Calculated properties

AsFeSe (Pmn2₁, orthorhombic)
functional: PBEsol
mean atomic volume: 15.5 Å³/atom

Re4CoB (I422), (211) surface, no spin
functional: r²SCAN
surface formation energy: 3.10 J/m²

α-O₄SrU
functional: DD-r2SCANH with spin-orbit coupling
bandgap difference (lowest direct − fundamental, DD-r2SCANH): 0.29 eV

AsCs₃ (Fm3̄m, cubic)
functional: r2SCAN+rVV10
magnetic moment per atom: 0.00 μB per atom

Co₂HfSi (Fm3̄m, cubic)
functional: PBE
magnetic moment per atom: 0.50 μB per atom

vacancy-ordered double perovskite Cs2TeCl6 (Fm-3m)
functional: DD-RSH-CAM with spin-orbit coupling
computed difference between the lowest direct and fundamental band gaps (E_dir − Eg) in DD-RSH-CAM: 0.25 eV

Mg₃Mn₅O₁₂ (P1, triclinic)
functional: PBE
crystal density: 4.52 g/cm³
E_compound − E_competing phases: 4 meV/atom

Co₂In₃Sc₃Zn (P6̄, hexagonal)
functional: r²SCAN
mean atomic volume: 18.3 Å³/atom